DFT results

At the rigid-ion Morse (force field) level, monoclinic CaGe4O9 (C2, monoclinic) (+0.5% biaxial strain in the (010) plane) shows a strain energy of 0.456 meV/atom and an average in-plane stress (σ_xx + σ_yy)/2 (tensile > 0) of 1.151 GPa.